First-principles data

We ran HSE06 hybrid DFT on the (Si_{Hf} + Ga_{Hf}) complex in HfZrO4 [#7] (polar orthorhombic phase, Hf and Zr in alternate (001) planes, charge 0, spin 1/2, about C1 symmetry, nucleus: O with 1 Si at 1.74 Å and 1 Zr at 2.39 Å, with the most spin) (remark: a lower, rearranged state exists) and found that its a_iso(¹⁷O) is -49.0 MHz, its axial component of the ¹⁷O hyperfine tensor, (A∥ − A_iso)/2 is -112 MHz, its electric quadrupole interaction constant eQV_zz/h of O-17 is -11.0 MHz, its asymmetry parameter of the electric-field-gradient (EFG) tensor is 0.86, its N↑ − N↓ in the atom's Voronoi cell is 0.713 electrons and its local s-channel spin population (PAW-sphere projection) is 0.011 electrons.
When the nearest metal to an H on metal at an O vacancy holding two H (charge 0) in amorphous multicomponent oxide with In, Ga and Zn cations in a mole ratio of 1:1:2 is calculated with HSE06 on r2SCAN geometries (remark: such values missed their lab check, which had only other elements; a learned potential made the glass; some sites include a lasting rearrangement of the glass), the mean magnitude of the ¹¹⁵In quadrupolar coupling constant C_Q over 7 sites where that atom is In is 352 MHz, the smallest ¹¹⁵In NMR quadrupolar coupling magnitude C_Q among 7 sites where the atom in question is indium is 202 MHz, the upper end of the range of ¹¹⁵In C_Q magnitudes at 7 indium sites is 529 MHz and the 1σ dispersion in the magnitude of C_Q (e²qQ/h) for ¹¹⁵In over 7 indium sites is 117 MHz.
We ran r2SCAN ΔSCF on r2SCAN+rVV10 geometries on a W atom (in Cl5W; bonded to 5 Cl, and to O of the surface) of reacted WCl6 (split into Cl5W (on Hf and O) and Cl (on Hf)) on HfO2 (amorphous, 6.7 surface OH per nm²) (coverage 0.84 per nm²) (remark: not checked against measurements; one small patch, and a learned potential made the glass; other products may be lower; less sure for a transition metal in a compound) and found that its ΔBE_initial(W 4f7/2) vs. W bonded to 6 Cl in WCl6(g) is -1.28 eV.
When the (V_{N} + Be_{Ga}) complex in wurtzite GaN [#186] (charge +1, spin 1/2, about C3v symmetry, nucleus: N with 4 Ga at 1.91 to 1.97 Å, 1.91 Å from the atom with the most spin, mean of 3 alike) is calculated with DD-PBE0 on HSE06 geometries (remark: this charge is never the stable one), the ¹⁴N isotropic hyperfine coupling constant is 7.24 MHz, the ¹⁴N dipolar HFCC A_dip (A∥ = A_iso + 2A_dip) is 2.00 MHz, the ¹⁴N nuclear quadrupole coupling constant is 0.60 MHz and the N↑ − N↓ in the atom's Voronoi cell is 0.039 electrons.
When a ferroelectric o-phase (Pca21) ZrO2 (001) layer between two grounded W (110) contacts (8 cation planes thick, bcc W strained to fit the film, abrupt single-domain model, polarization counted from cubic fluorite, with 1/2 O added and 1/2 H added for each outermost cation at its top interface, polarized away from the top interface, at the interface that the polarization points toward) is calculated with r2SCAN+rVV10 (remark: not checked against measurements), the d(outermost film cations–first electrode plane) is 2.55 angstrom, the first-layer buckling of the electrode is 0.34 angstrom, the Bader charge per unit area of the electrode half nearer the interface is -0.02 e/nm², the average net charge on the film's outermost oxygen atoms from Bader analysis is -1.26 e and the furthest extent of the film's oxygen beyond its last cation layer towards the electrode is 0.93 angstrom.
We ran DFT (PBEsol) on Mo diffusion along the (11-23)[1-100] symmetric tilt grain boundary in hcp Ru (remark: the same calculation in r2SCAN missed its lab check) and found that its segregation energy from the Ru lattice interior, most stable bulk site as reference (negative = stable segregation) is -0.38 eV.
We ran rev-vdW-DF2 on the reaction SiHBr2* → SiBr2* + H* on Si-terminated HfSi(210) (axes b < c < a) (remark: this method missed its lab check) and found that its activation energy from the adsorbed reactant is 0.84 eV.
When a metal with a share of the trapped electrons at an O vacancy (charge 0) in amorphous multicomponent oxide with In, Ga and Zn cations in a mole ratio of 4:1:1 is calculated with LAK ΔSCF on r2SCAN geometries (remark: not checked against measurements; a learned potential made the glass; some sites may ionize in a larger cell; some sites aren't minima in HSE06; some sites include a lasting rearrangement of the glass), the In 3d BE shift vs. the defect-free film's In mean (average of 36 In sites) is -0.27 eV, the ΔEB(In 3d) relative to the In average in the defect-free film (minimum of 36 In sites) is -0.64 eV, the In 3d core-level shift (CLS) from the mean In 3d BE of the defect-free film, maximum across the 36 sites that are In is 0.19 eV, the In 3d ΔBE spread (1σ over the 36 selected sites that are In) is 0.22 eV, the average In 3d binding energy shift of the 5 In atoms coordinated by 3 O, with respect to the In average in the defect-free film is -0.14 eV and the average In 3d binding energy shift of the 24 In atoms coordinated by 4 O, with respect to the In average in the defect-free film is -0.31 eV.
We ran LC-ωPBE-D3(BJ)/SMD//B3LYP-D4 on the tin-oxo resist model compound Sn(CH3)2(OH)-OSn(OH)2CH3 undergoing Sn–O cleavage by HCl in aqueous medium (3 further explicit waters, etchant at 1 mol/L, its parts already together, a path on which the metal first binds the new group) (remark: this method missed its lab check; the vibrations don't confirm a saddle; includes the metal's uptake of water; the metal may hold too few waters; forms with a further bridge, which can be much lower, were left out) and found that its Gibbs free energy of the first transition state (Sn-Cl bond formation) relative to the separated reactants at 25 °C is -23.7 kJ/mol.
When Mg_{Zr} in monoclinic ZrO2 [#14] (charge -2, C1 symmetry) is calculated with RPBE at r2SCAN's lattice, the average distance between the defect Mg atom and 2 neighboring O atoms is 2.067 angstrom.
When Ni_{Al} in α-Al2O3 [#167] (charge 0, spin 1/2, about C1 symmetry, nucleus: Al with 6 O at 1.84 to 1.98 Å, 3.49 Å from the atom with the most spin) is calculated with PBEsol on HSE06 geometries, the ²⁷Al quadrupolar coupling constant is 2.27 MHz and the N↑ − N↓ in the atom's Voronoi cell is 0.003 electrons.
We ran HSE06 on r2SCAN geometries on a Ga atom (neighbours O at 1.87, 1.90, 2.04 and 2.04 Å; H at 1.66 Å; nearest metal Zn at 2.96 Å; 1.66 Å from the defect) at interstitial H (charge -1; as H on metal; nearest metals Ga at 1.7 Å, Zn at 1.7 Å, Ga at 2.6 Å, Zn at 2.9 Å and Zn at 3.3 Å) in amorphous Ga-Zn-O with Ga:Zn = 1:2 (remark: such values missed their lab check; a learned potential made the glass; usually not the lowest form at this charge) and found that its C_Q(⁷¹Ga) is -7.2 MHz and its EFG tensor asymmetry is 0.65.
We ran DFT (PBEsol) on the band of the up-and-down vibration of H bonded to three Mo (mixed with the in-plane vibration of H bonded to three Mo; 3 modes per cell) at the reacting site after the step SiH2* → SiH* + H* (earlier: SiH4 dissociates at its bond to H, then the fragment gives H to the face) on bare Mo(110) (1.1 nm² cell) (remark: not checked against measurements; the product may have lower forms) and found that its out-of-plane IR intensity per cell is 0.2 km/mol.
We ran r2SCAN+rVV10 on one H atom on free-standing monolayer 1H-WSe2 with two Se vacancies, one in each face and as close as they can be (where it lands) and found that its distance along the surface normal from the sheet mid-plane is 1.01 angstrom, its partial charge on H (Bader) is -0.44 e, its local moment of H in the PAW sphere is 0.00 μB, its minimum H(guest)–W(sheet) distance is 1.92 angstrom, its maximal single-atom displacement in the host sheet is 0.14 angstrom and its total magnetic moment μ_tot (spin contribution) is 1 μB.
We ran r2SCAN+rVV10 on the etch step (*O)3Si(OCH3) + HF(g) → (*O)3SiF + CH3OH(g) (HF replacing OCH3) on α-cristobalite SiO2(101) surface with 4.9 OCH3 groups per nm² (1.63 nm² cell) (remark: charges from the smooth valence density) and found that its AIM atomic charge of the reacting Si at the TS geometry is 3.25 e, its AIM atomic charge of the reacting O at the TS geometry is -1.35 e, its AIM atomic charge of the reacting F at the TS geometry is -0.81 e and its AIM atomic charge of the reacting H at the TS geometry is 0.69 e.
When the reaction Al(C2H5)2(acac)* → Al(C2H5)(acac)* + C2H5* on Al-terminated Ni2Al3(10-11) (acac: acetylacetonate) is calculated with rev-vdW-DF2 (remark: this method puts whole depositions too far uphill), the energy change of the surface reaction, each species adsorbed on its own is -0.44 eV.
When rock salt Al0.67Sc0.33N with Mg on 2.08% of the cation sites and Si on 2.08% of the cation sites (stress-free, one quasi-random Al30Sc16SiMgN48 cell) is calculated with r2SCAN+rVV10, the effective CN of Si is 6.0, the mean Si bond length is 1.970 angstrom, the effective CN of N is 5.8 and the mean N bond length is 2.093 angstrom.
We ran HSE06 on r2SCAN+rVV10 geometries on Y-doped monoclinic HfO2 (P21/c) with Y on 6.25% of cation sites and charge-compensating vacancies on 1.56% of O sites (clamped to the polar phase's (001) plane at -1% biaxial strain, in its own lowest orientation, one quasi-random Hf30Y2O63 cell) (remark: not checked against measurements) and found that its ΔE vs. polar Pca21 film is -43.8 meV per formula unit.
When the surface reaction H2O(ads) + F(ads) → HF(ads) + OH(ads) on Ir(211) bearing 12.8 preadsorbed F per nm² (1.09 nm² cell) is calculated with harmonic transition-state theory on RPBE//rev-vdW-DF2 (remark: the layer rearranges into a higher form than its reference, and a lower one may exist; an adsorbed state may be short-lived), the 300 °C reverse rate constant per site at unit coverages, log10(k/s⁻¹) is 13.1.
We ran RPBE on an isolated Si adatom on Ag(100) (remark: the same calculation in r2SCAN+rVV10 missed its lab check on barriers) and found that its hopping barrier along the easiest diffusion direction is 0.849 eV and its exchange diffusion barrier with a surface atom is 0.263 eV.
When the removal of one surface atom as CuI(g) on I-covered Cu(111) at a coverage of 13.7 I atoms/nm², starting from the clean surface (0.66 nm² cell) is calculated with RPBE//r2SCAN+rVV10 (remark: not checked against measurements; a rebuilt layer, which a real surface needn't reach; an upper bound; r2SCAN+rVV10's magnetism here may be an artefact), the ΔE_removal at the most favorable site found, with any ligands drawn from the surface is 2.29 eV.
When the reaction 1/2 Cl2(g) → Cl(surface) on Si0.5Ge0.5(100) with the buckled-dimer p(2×2) reconstruction, originally bare, with an adsorbed Cl density of 6.5 atoms nm⁻² (1.23 nm² cell) is calculated with r2SCAN+rVV10 (remark: this method missed its lab check on metals; one random arrangement of the alloy), the coverage-averaged reaction energy, 0 → this coverage is -2.53 eV and the mean ΔE_rxn from 4.9 nm⁻² up to this coverage is -2.47 eV.
When Os_{Ti} in antiferrodistortive SrTiO3 (charge -1, spin 1/2, about C4h symmetry, nucleus: Ti with 6 O at 1.85 to 2.02 Å, 3.87 Å from the atom with the most spin, mean of 2 alike) is calculated with DD-PBE0 on HSE06 geometries (remark: some of the distortion may be the host's own), the N↑ − N↓ in the atom's Voronoi cell is -0.021 electrons.
We ran r2SCAN+rVV10 on the etch step *TaF3 + *F → TaF4(g) (the Ta is an adatom, and takes F from the terrace) on Ta(110) with 0.8 F per nm² on its terrace (1.23 nm² cell) and found that its interatomic Ta-F distance in the activated complex (bond made by the reaction) is 2.54 angstrom, its r‡(Ta-F), shorter of two cleaved bonds is 2.31 angstrom, its Ta–F distance at the saddle point, longer of two bonds broken by the reaction is 4.02 angstrom and its lower bound on the imaginary frequency of the transition state is 140 cm⁻¹.